Calculated properties

BSeF (space group R3m) by r²SCAN+rVV10 -> rms displacement at 298 K (B, c) 0.146 Å, rms displacement at 298 K (B, perpendicular to c) 0.093 Å, rms displacement at 298 K (Se, c) 0.158 Å, rms displacement at 298 K (Se, perpendicular to c) 0.075 Å, rms displacement at 298 K (F, c) 0.144 Å, rms displacement at 298 K (F, perpendicular to c) 0.162 Å